{"compound": "gaseous ZrPh(OMe)3⁻", "system": "doublet, anion of: trimethoxo(phenyl)zirconium", "method": "ωB97X-D3(BJ)", "remark": "the ion is at best metastable", "distance between the central Zr atom and a coordinating C atom [angstrom]": 2.324, "distance between the central Zr atom and a coordinating O atom [angstrom]": 2.003, "smallest angle between Zr–C and Zr–O bonds at the same Zr atom [deg]": 91, "largest C–Zr–O bond angle [deg]": 132, "minimum O-Zr-O angle [deg]": 102, "maximum O–Zr–O valence angle [deg]": 146}